{"compound": "elemental rhodium", "space_group": "Fm-3m, cubic", "system": "open [11-2] step on the (111) surface, no reconstruction, monolayer-high, from the (243) vicinal surface with 8.0 Å wide terraces", "method": "DFT-PBEsol", "remark": "the same calculation in r2SCAN+rVV10 missed its lab check", "formation energy per step-edge period [meV]": 1080, "step line energy [meV/Å]": 233.6}
{"compound": "titanium(III) nitride", "space_group": "Fm-3m, cubic", "system": "close-packed A-type step (square microfacet) on the N-terminated (111) surface, vicinal (112), terrace width = 6.9 Å, step height = 1 layer, unreconstructed, minimum-energy edge termination (PBEsol, midpoint μ), CN_min = 3 (N), N deficit vs bulk + terraces = 0.33 atoms/period", "method": "DFT-PBEsol", "remark": "the same calculation in r2SCAN+rVV10 missed its lab check; the unreconstructed terrace may be unstable against steps", "step formation energy per period at chemical potentials midway between the elemental limits [meV]": -825, "E_step per unit length (μ midway between the pure-element limits) [meV/Å]": -277.1, "step formation energy per period in the Ti-rich limit (μ_Ti of pure Ti) [meV]": -1473, "step formation energy per period in the N-rich limit (μ_N of pure N) [meV]": -177}